Computed values

ωB97M-V//ωB97X-D3(BJ) run on the gas-phase ion-pair formation e⁻ + Rh(cod) → Rh⁻ + cod⁺ + e⁻, cod: 1,5-cyclooctadiene (remark: not checked against measurements; an atom's spin-orbit lowering may be too small) finished: reaction threshold energy from thermochemistry at 0 K = 10.28 eV
a collision-limit estimate on CCSD(T)//PBE0-D3(BJ) run on gas-phase reaction AlMe2(NEt2) → AlMe(NEt2) + Me (remark: not checked against measurements) finished: log10 of the upper limit to the high-pressure-limit rate constant (s⁻¹) at 200 °C = -19.9, log10 of the upper limit to the high-pressure-limit rate constant (s⁻¹) at 300 °C = -13.2, log10 of the upper limit to the high-pressure-limit rate constant (s⁻¹) at 400 °C = -8.5
transition-state theory on HSE06-D3(BJ)//r2SCAN+rVV10 run on amorphous SiO2 with 4.1×10¹⁴ OH/cm², reaction O-H* + Si2Cl6 → O-Si(SiCl3)Cl2* + HCl at a full inhibitor layer of (dimethylamino)trimethylsilane (bound by SiMe3(NMe2) + H* → SiC3H9* + C2H7N; 2.8 per nm²), less one molecule per cell,, 1.45 nm² slab cell, gas phase at 10 Pa (remark: not checked against measurements; one patch of a glass that a learned potential made; the slab has a lower form; with estimated vibrations) finished: Arrhenius activation energy of the reaction from the adsorbed state at 400 °C = 1.23 eV, log10 k_fwd (k_fwd in s⁻¹, adsorbed reactant) at 400 °C = 2.5, log10 of the rate constant of the reverse reaction in s⁻¹ at 400 °C = 4.7, log10 of the probability of reaction per gas-surface collision at 400 °C = -10.3
r2SCAN+rVV10 run on a-SiC:H with 42 at.% H (modeled as Si40C44H60), reaction Si-H + H2 → Si-H + H2 of one molecule with one Si-H bond, at one 1.5 Å bond picked as typical, with the attacked Si bonded to 1 H and 3 C, and the leaving H to 1 Si, at the transition state (remark: the glass is a bond-switching model; other bonds change too) finished: imaginary-mode wavenumber with the rest of the host held rigid = 1392 cm-1, Si···H separation of the attacked centre and the leaving atom = 1.77 Å, Si···H separation of the attacked centre and the guest molecule's attacking atom = 1.80 Å, interatomic distance between the reacting molecule's attacking H and the migrating H = 1.01 Å, distance d between the departing hydrogen and the hydrogen being transferred = 1.08 Å
r2SCAN+rVV10 on rescaled rev-vdW-DF2 geometries run on Ni in place of one Ru atom 3.0 Å below the Ru(10-10) surface (remark: the same calculation in rev-vdW-DF2 missed its lab check on pure metals) finished: energy change on replacing one Ru with Ni (solid Ru and ferromagnetic solid Ni reservoirs) = 0.53 eV, segregation energy relative to the equivalent site 4.6 Å below the surface (negative if this site is favored) = 0.13 eV
ωB97X-D3(BJ) run on gaseous Ge2⁻, doublet, anion of: digermanium finished: Hirshfeld atomic charge of each Ge = -0.50 e, Hirshfeld spin population on each Ge atom = 0.50
r2SCAN+rVV10 run on free-standing HfO2 slab (parent phase: tetragonal P42/nmc, orientation: (001), cation layers: 7), pristine surface, indexed using lattice parameters 3.6, 3.6 and 5.2 Å (remark: not checked against measurements) finished: tensile surface stress along the 5.04 Å in-plane lattice vector (compression negative) = 2.14 N/m, surface stress in the in-plane direction orthogonal to the 5.04 Å edge of the surface cell (positive values tensile) = 2.14 N/m, magnitude of the surface shear stress along the 5.04 Å cell edge = 0.03 N/m
r2SCAN meta-GGA run on La,Si-codoped polar orthorhombic (Pca2_1) Hf0.5Zr0.5O2 with La on 6.25% and Si on 3.12% of the cation sites and compensating vacancies on 1.56% of the O sites, fully relaxed Zr15Hf14La2SiO63 supercell, one special quasi-random structure finished: average low-frequency dielectric constant at constant strain = 25.0, clamped static relative permittivity along a (long axis) = 21.4, static relative permittivity εr along the b axis at constant strain = 26.9, static k value along the polar c axis at fixed strain = 26.7
HSE06 ΔSCF on r2SCAN+rVV10 geometries run on (0001)-oriented α-Al2O3 with its surface hydroxylated to 15.3 bridging OH per nm², Al atom (in C2H6AlO3; bonded to O and C, and to 3 O of the surface) of the adsorbed product of the step O-AlMe2* + O3 → O-AlMe(OOOMe)* (earlier: AlMe3 monomer binds at O-H and loses Me as CH4), adsorption density 0.73 nm⁻² (remark: not checked against measurements; the product may have lower forms) finished: Al 2p3/2 CLS (ref. Al bonded to 3 C in TMAl gas) = -1.92 eV
optB86b-vdW on r2SCAN geometries run on RuAl [No. 221], germanium diffusion by exchange with a vacancy, substitutional on the Al site, paired with V_Al (remark: not checked against measurements; a structure wasn't relaxed in its final electronic state; the vacancy wasn't relaxed in its final electronic state) finished: Eb(solute–vacancy), with Eb > 0 for attraction = 0.09 eV
rev-vdW-DF2 run on CH3N(CH2)CH3 adsorbed on Al/Rh-terminated RhAl(110) (remark: this method missed its lab check) finished: formation energy relative to CH4(g), NH3(g) and H2(g) = 2.08 eV
RPBE + harmonic transition-state theory on rescaled rev-vdW-DF2 geometries and vibrations run on outward diffusion of B at the Si-terminated tetragonal MoSi2(112) surface, 1.2 B atoms/nm², from its most stable site up to 2.15 Å deep to that on the surface (remark: not checked against measurements) finished: common logarithm of the first-order rate constant (s⁻¹) at 200 °C = 4.0, common logarithm of the first-order rate constant (s⁻¹) at 300 °C = 5.6, common logarithm of the first-order rate constant (s⁻¹) at 400 °C = 6.7
ωB97M-V//ωB97X-D3(BJ) run on the gas-phase dissociative electron attachment e⁻ + ZnMe2(PMe3) → ZnMe(PMe3) + CH3⁻ (remark: not checked against measurements) finished: reaction threshold energy from thermochemistry at 0 K = 3.11 eV
HSE06 on r2SCAN geometries run on added Cu atom in a-Ga2O3, EF − E_VBM = Eg/2 (remark: not checked against measurements; a learned potential made the glass) finished: equilibrium charge state = 2 e
HSE06 on r2SCAN geometries run on InGaZnO4 in the amorphous phase, O atom (bonded to 3 Ga; 2.98 Å from the defect) at interstitial H (charge -1; as a hydroxyl; nearest metals Ga at 2.4 Å, Ga at 2.5 Å, Zn at 2.8 Å, Ga at 2.9 Å and Ga at 3.1 Å) (remark: such values missed their lab check; a learned potential made the glass; metals trap two of the electrons, and in HSE06 such forms are almost never as stable as charge +1) finished: ¹⁷O NMR quadrupolar coupling parameter C_Q = 4.94 MHz
harmonic transition-state theory on RPBE//rev-vdW-DF2 run on the reaction Ta(HBr)(NH)Br2* → Ta(NH)Br2* + HBr* on N-terminated ε-TaN(10-11) finished: log10 of the forward rate constant in s⁻¹ at 200 °C = 6.8, log10 of the forward rate constant in s⁻¹ at 300 °C = 7.8, log10 of the forward rate constant in s⁻¹ at 400 °C = 8.5, log10 of the backward rate constant in site⁻¹ s⁻¹ at 300 °C and unit coverages = 4.0
RPBE on r2SCAN+rVV10 geometries run on single Cs atom on defective monolayer h-BN (free-standing, single B vacancy) (remark: not checked against measurements) finished: cross-layer diffusion barrier starting at the landing site = 7.28 eV
ωB97M-V/SMD//B3LYP-D4 run on the aqueous cleavage of the Si-O bond of Si(OH)2-O in the ring Si(OH)2O(Si(OH)2O)3 (a cluster model of SiO2) by water (helped by H3PO4), 3 further explicit waters, etchant at 1 mol/L, associative path (remark: this method missed its lab check) finished: ΔG‡ at 25 °C (maximum rise in G from the reactants or any prior minimum) = 75.6 kJ mol⁻¹, log10 of the pseudo-first-order Eyring rate constant per bond in s⁻¹ at 25 °C and 1 mol/L etchant = -0.4, log10 of the dilute-limit bimolecular TST rate constant per bond in M⁻¹ s⁻¹ at 25 °C = 2.1
r2SCAN on an unrelaxed geometry taken from a crystal run on gaseous Ti(C10H21N3)(C5H5)2 (C10H21N3 has SMILES CC(C)N=C([N-]C(C)C)[N-]C(C)C), from the crystal with space group P21/c, 4 formula units per primitive cell (remark: the crystal's bond lengths may be wrong, to judge by measurements) finished: energy of the S = 1 state relative to the S = 0 state = 1.0 kJ/mol
RPBE ΔSCF on r2SCAN+rVV10 geometries run on pristine TiN(100), surface Ti atom (bonded to 5 N, and to O of the adsorbate; 0.1 Å below the adsorbate-free surface's top heavy atom; one of 3 alike) beside intact adsorbed tricarbonyl(2,3-dimethylbutadiene)ruthenium, adsorption density 0.86 nm⁻² (remark: its lab check passed, but had no case like this; its calibration, in a metal, may not carry over) finished: binding energy Eb of the titanium 2p3/2 level with respect to the Fermi energy after calibration to one experimental line = 454.92 eV
r2SCAN ΔSCF run on diamond cubic Si [Fd-3m], B on Si's site next to interstitial Li, charge 0, atom: Si with 1 B at 2.13 Å, 3 Si at 2.37 to 2.44 Å and 1 Li at 2.55 Å, 2.1 Å from the defect (remark: such values missed their lab check; one k-point can split like atoms by about 0.3 eV; the frozen core may make Si's shifts 10 to 20% too large) finished: binding-energy shift of the Si 2p photoemission peak from its position in the defect-free material = 0.12 eV, initial-state term of ΔEB(Si 2p) (defective minus perfect crystal) = 0.12 eV, ΔEB(Si 2p) due to final-state effects (vs. the pristine host) = 0.00 eV
r2SCAN+rVV10 run on cation-codoped polar orthorhombic ZrO2 containing Lu (12.5% of cation sites) and Nb (12.5% of cation sites), 0 GPa, one Zr24Lu4Nb4O64 quasirandom supercell, spatially uniform +P to −P switching, cross-plane oxygen motion through Pbcm (remark: this method missed its lab check; real films switch at far lower fields) finished: intrinsic Ec from the steepest slope of the path (forward) = 13.8 MV/cm, Ec (intrinsic, max. path slope, backward) = 14.1 MV/cm
r2SCAN meta-GGA run on CoSi2 [No. 225], silicon antisite on the cobalt site paired with cobalt interstitial, lowest-energy structure identified finished: relaxation volume in a 96-site supercell = 12.2 Å³, Bader charge of the Si antisite atom = -0.44 e, Q_Bader(Co_i) = -0.50 e
HSE06 hybrid DFT run on wurtzite GaN [No. 186], vacancy–silicon defect pair (VGa–SiGa), -1 charge state, S = 1/2, symmetry close to C1 finished: total gallium spin population = -0.01 electrons, total nitrogen spin population = 1.01 electrons, total silicon spin population = 0.00 electrons
r2SCAN meta-GGA run on an extra Bi atom in amorphous W2N, relaxed from the largest voids, mean over sites (remark: this method missed its lab check; a learned potential made the glass; some hops end in hardly any well; some hops don't start from their lowest state; single hops understate the barrier to diffusion) finished: smallest single-jump activation barrier = 3.24 eV, dissolution energy at the saddle point of the lowest-barrier hop, relative to bulk Bi = 5.31 eV
scalar-relativistic r2SCAN run on an isolated pair of neutral Na and Rb atoms, lowest electronic state found, relative to the separate atoms (remark: not checked against measurements) finished: V(r = 0.2 Å) = 7809.9 eV, V(r = 0.25 Å) = 4907.6 eV, V(r = 0.3 Å) = 3215.2 eV, V(r = 0.35 Å) = 2190.2 eV, V(r = 0.4 Å) = 1551.0 eV, V(r = 0.45 Å) = 1138.3 eV
ωB97M(2)//PBE0-D3(BJ) run on the gas-phase reaction BMe2(O2CH) → BHMe2 + CO2 (remark: not checked against measurements) finished: ΔH‡ (298 K), one step = 143.7 kJ mol⁻¹
HSE06 hybrid DFT run on O-vacancy complex with 2 N in place of 2 neighboring O, near the interface between amorphous HfO2 and the amorphous In3GaZn2O8 beneath it, in the amorphous HfO2, 0.1 Å away from interface 1 (remark: one site in one model; a metastable level; the glass itself may hold the carrier; a nearby site is lower; a lower state of another sort isn't counted; the defect moves or rebonds away from this site; includes a wider rearrangement of the stack; this method missed its lab check) finished: +2/+1 CTL referenced to the VBM of amorphous In3GaZn2O8 = 2.23 eV
scalar-relativistic CCSD(T) run on Os + Os system (two neutral atoms in free space), pair energy minus the sum of the isolated-atom energies, lowest state found (remark: not checked against measurements; lacks spin-orbit coupling, which matters here) finished: V(r = 1.8 Å) = -0.306 eV, V(r = 2 Å) = -2.708 eV
r2SCAN on r2SCAN+rVV10 geometries run on clean Mo(110), surface Mo atom (bonded to 10 Mo, and to Cl of the adsorbate; level with the adsorbate-free surface's top heavy atom; one of 8 alike) beside the adsorbed product of the step WCl4* → WCl3* + Cl* (earlier: WCl5 dissociates at its bond to Cl), adsorption density 0.89 nm⁻² (remark: the product may have lower forms) finished: Mo Bader charge (ground state) = 0.13 e, final-state Bader charge of Mo, including the core-hole charge = -0.30 e, range of initial-state Mo 3d5/2 core-level shifts among like atoms (max − min) = 0.16 eV
rev-vdW-DF2 run on 5-layer stack of WSe2 in AbA CaC AbA CaC AcA stacking, site letters run upward through the stack, cations lowercase and anions uppercase (remark: not checked against measurements) finished: average electrostatic potential at the atoms of layer 2 relative to those of layer 1 (layers numbered from the bottom) = 60.6 mV, average electrostatic potential at the atoms of layer 3 relative to those of layer 2 (layers numbered from the bottom) = -49.9 mV, average electrostatic potential at the atoms of layer 4 relative to those of layer 3 (layers numbered from the bottom) = 50.4 mV, average electrostatic potential at the atoms of layer 5 relative to those of layer 4 (layers numbered from the bottom) = -9.2 mV
transition-state theory with Eckart tunneling on ωB97M-V//ωB97X-D3(BJ) run on abstraction reaction MoCl5 + H → MoCl4 + HCl in the gas phase (remark: not checked against measurements) finished: log10(k∞/cm³ molecule⁻¹ s⁻¹) at 100 °C = -11.3, log10(k∞/cm³ molecule⁻¹ s⁻¹) at 200 °C = -11.1, log10(k∞/cm³ molecule⁻¹ s⁻¹) at 300 °C = -10.9, log10(k∞/cm³ molecule⁻¹ s⁻¹) at 400 °C = -10.8